DFT results

Ca3Pt3Cu (space group Cmcm), Au at the Cu position, site fraction 1/6 | DFT-PBEsol | density of states within about 0.4 eV of the Fermi level: 0.416 states/eV per atom
Ti6CoS2 (space group P31m), neutral Ti vacancy (12-fold site), supercell size: 27 atoms | DFT-r2SCAN | density of states within about 0.4 eV of the Fermi level: 0.762 states/eV per atom
Pd5SnSe (space group P4/mmm) | WC | density of states within about 0.4 eV of the Fermi level: 0.569 states/eV per atom
La3Ag3Ga6Al2In (space group F222) | optPBE-vdW | density of states within about 0.4 eV of the Fermi level: 0.311 states/eV per atom | energy of mixing from LaAgGa2Al and LaAgGa2In in the I-4m2 structure: -0.091 meV/atom
SrAu4ZnIn (space group I-4m2), neutral In vacancy, supercell size: 28 atoms | DFT-PBEsol | density of states within about 0.4 eV of the Fermi level: 0.314 states/eV per atom
Mg3AlSc2Cd2 (space group Immm) | r²SCAN-L | density of states within about 0.4 eV of the Fermi level: 0.501 states/eV per atom
Sr2Au4ZnGe3 (space group P-4m2), neutral Au vacancy (site 3 of 3), supercell size: 30 atoms | DFT (LDA) | density of states within about 0.4 eV of the Fermi level: 0.397 states/eV per atom
Eu3Cu2Zn2P4 (space group P-3m1), As at the P position (4-fold site), site fraction 1/12 | DFT-r2SCAN | density of states within about 0.4 eV of the Fermi level: 1.444 states/eV per atom | spin polarisation near the Fermi level: 97.66 % | net spin moment of the cell: 63 μB | largest spin moment on one atom: 6.861 μB
Zr2Nb2WC5 (space group Cm) | DFT-r2SCAN | density of states within about 0.4 eV of the Fermi level: 0.292 states/eV per atom
FeCo3 (space group P4/nmm), neutral Co vacancy (next to 9 Co and 5 Fe), supercell size: 32 atoms | DFT-r2SCAN | density of states within about 0.4 eV of the Fermi level: 0.716 states/eV per atom | spin polarisation near the Fermi level: -64.33 % | net spin moment of the cell: 66.64 μB | largest spin moment on one atom: 3.064 μB
CaPd2Ag4 (space group I4/mmm), neutral Ag-on-Pd antisite, supercell size: 28 atoms | DFT-PBEsol | density of states within about 0.4 eV of the Fermi level: 0.328 states/eV per atom
ZrTi2N3 (space group P-3m1), C at the N position (site 2 of 4), site fraction 1/24 | DFT-HSE06 | density of states within about 0.4 eV of the Fermi level: 0.296 states/eV per atom